According to PBEsol, the neutral copper interstitial (Cu_i) in Ge6SSe4Te (P1, triclinic) (calculated in a cell of 24 atoms) has a largest host-atom relaxation distance of 0.308 Å.